First-principles data

compound	space group	system	theory	remark	result	lab value
monoclinic C₅Nb₂Ti₃	C2/m	-	DFT-PBEsol	-	volume 10.4 Å³/atom	-
(001) cubic PbTe₂ surface	Pa3̄	15.3 Å thick film	DFT-HSE06	-	computed band gap 1.05 eV	-
rhombohedral Ag₂Cu₃Pt	R3m	-	DFT-PBEsol	-	bulk modulus 164 GPa	-
MgHg2Te3	Cmc21	(100) surface, 13.7 Å film	HISS	-	computed band gap 2.09 eV	-
orthorhombic Pu (plutonium)	Fddd	(110) face, 10.3 Å thick film	DFT-PBEsol	-	work function 3.55 eV	-
Zn2SnSiAs4	P1	-	DFT-r2SCAN	-	density 5.107 g/cm³; mean distance to the nearest neighbour 2.401 Å; lattice constant a 6.993 Å; lattice constant b 6.998 Å; lattice constant c 8.123 Å; mean distance from Sn to its 4 nearest neighbours 2.634 Å	-
(112̄0) rhombohedral AsBr₆KLi₂ surface	R3̄	13.4 Å thick film	HSEsol	-	computed smallest direct gap 3.607 eV	-
rhombohedral I₂KTl	R3̄m	cadmium at the thallium position (Cd_Tl), 1/7 substitution	rVV10	-	net spin moment of the cell 0.997 μB; largest spin moment on one atom 0.299 μB	-
tetragonal IrPt₈	I4/mmm	-	DFT-HSE06	doubtful: it includes the strain energy of another functional's geometry	formation energy 0.04 eV/atom	-
Mn2CoSi	Pmmm	Ge substituting for Si, 1 in 8	PBEsol+DMFT	-	largest lasting moment of a d shell in the paramagnet 2.872 μB; largest instantaneous moment of a d shell 3.184 μB	-
L12 Pt3Ag	Pm-3m	-	DFT-PBEsol	-	lattice constant a 3.939 Å	a = 3.88 Å (γ, L1_2 (AuCu3 type), composition approximate)
trigonal CNZr₂	P3m1	-	DFT-PBEsol	-	density of states within about 0.4 eV of the Fermi level 0.255 states/eV per atom	-